First-principles data

Q: What does DFT (PBEsol) give for a Hf_Si center in TiSi2 in Fddd, #70 (cell axes in order of increasing length a, b, c) (remark: not checked against measurements)?
A: The E_f − E_f,min for Hf sites, Ti-rich limit bounded by zero native defect formation energy is 0.09 eV, the E_f − E_f,min for Hf sites, Si-rich limit bounded by zero native defect formation energy is 5.38 eV and the formation energy above that of the most favorable Hf site, for chemical potentials at the middle of their allowed range is 2.74 eV.

Task: estimate the r2SCAN meta-GGA result for a Hf_Si center in CoSi in P213, #198 (remark: not checked against measurements).
Answer: E_f − E_f,min for Hf sites, Co-rich limit bounded by zero native defect formation energy 0.00 eV, E_f − E_f,min for Hf sites, Si-rich limit bounded by zero native defect formation energy 0.00 eV and formation energy above that of the most favorable Hf site, for chemical potentials at the middle of their allowed range 0.00 eV